First-principles data

PBEsol predicts that NbAu2 (#191) ((0001) in-plane biaxial strain of +3%) has a strain energy per atom of 39.52 meV per atom and an average in-plane normal stress (+ tensile, − compressive) of 11.96 GPa.
PET-OMAD-S (machine-learned potential) gives LuTaN2 (#194) a lowest ω_opt(Γ) (< 0 if imaginary) of 86.71 1/cm.
r2SCAN predicts that CuV3O8 (#12) ((010) in-plane biaxial strain of -1%) has a maximum spin magnetic moment on a single atom of 0.836 μB and an average in-plane normal stress (+ tensile, − compressive) of -0.410 GPa.
PET-OMAD-S (machine-learned potential) gives Ti2Ir (#227) ((111) in-plane biaxial strain of -1.2%) a V/N of 15.8 Å³/atom.